First-principles data

r2SCAN+rVV10 gives monoclinic AsBa2SbZn (space group P2_1/m) (remark: without LO-TO splitting) a highest phonon wavenumber at q = 0 (without LO–TO splitting) of 257 cm-1. PBEsol with spin–orbit coupling predicts that hexagonal As2AuPdSr2 (space group P-6m2) has a bulk resistivity at room temperature of 20.0 uOhm cm. r²SCAN gives orthorhombic LaS3Sc (space group Pnma) a specific isochoric heat capacity c_v at T = 298 K of 0.409 kJ/(kg K). r2SCAN+rVV10 and r2SCAN predicts that monoclinic Al2InSb3 (space group Cc) has a position of the strongest Raman peak of 132 cm-1, an area fraction of the most intense Raman line in per cent of 21, a Raman scattering efficiency of the most intense mode of 1500 ×10⁻⁹ per cm per sr, a Raman efficiency summed over all modes of 7200 ×10⁻⁹ per cm per sr and an average electronic dielectric constant of 11.30. r²SCAN gives zircon LuO4V (at 600 K) a median phonon mean free path for heat conduction of 12 nm, a median phonon group velocity (heat-carrying modes) of 2.8 km/s and a thermal-conductivity-weighted median phonon lifetime of 3.5 ps. In experiments on Bi2Nb2O9Pb (Cmc21), the static permittivity is 170 (orthorhombic, ceramic, 298 K, approximate). r²SCAN gives Aurivillius-phase Bi2Nb2O9Pb (space group Cmc2_1) a static dielectric constant ε_0 of 84.6. r2SCAN with spin–orbit coupling gives free carriers (electrons) in tetragonal LaS4Ta (space group I4_1/amd) a S (600 K, doping 1e+18 cm⁻³) of -553 μV/K, a S (600 K, doping 1e+19 cm⁻³) of -357 μV/K, a S (600 K, doping 1e+20 cm⁻³) of -173 μV/K and a S (600 K, doping 1e+21 cm⁻³) of -41 μV/K. r2SCAN and r2SCAN+rVV10 gives M-FOSb an electronic contribution to the dielectric constant of 3.75, a phonon contribution to the static permittivity of 9.77, a refr. index of 1.94, a birefringence magnitude of 0.122, a sub-bandgap reflectance of 0.102 and an electronic polarizability α_e of 5.52 Å³ per formula unit. r2SCAN+rVV10 predicts that tetragonal Cu2MnTe4Zn (space group I-42m) (at 300 K) has a percentage ratio of third-order to harmonic forces under classical thermal sampling of 27, a 4ph percentage of the scattering rate of heat-carrying modes of 25 and a coherence contribution to lattice thermal conductivity in percent of 2. r²SCAN gives Zn(OH)2 (space group P212121) (at 300 K) a phonon frequency at 50% of cumulative κ_lat (grain size 100 nm) of 56 cm-1 and a phonon frequency at 90% of cumulative κ_lat (grain size 100 nm) of 111 cm-1. As measured, CsF3Mn (phase not stated) has a refractive index of 1.527 (298 K, mean index). r2SCAN+U and HSE06 predicts that cubic CsF3Mn has an electronic contribution to the dielectric constant of 2.47, a phonon contribution to the static permittivity of 5.33, a refr. index of 1.57, a birefringence magnitude of 0.000, a sub-bandgap reflectance of 0.049 and an electronic polarizability α_e of 6.38 Å³ per formula unit. r²SCAN predicts that tetragonal Ag3BiSe4 (space group I-42m) has a SC gap of 0.090 meV, a London length λ_L of 120 nm, a coherence length of 490 nm, a γ (with electron-phonon mass enhancement) of 13 mJ/(K² mol of formula units), a D(E_F) including both spins of 0.45 per eV per atom and an unscreened plasma frequency of 2.1 eV.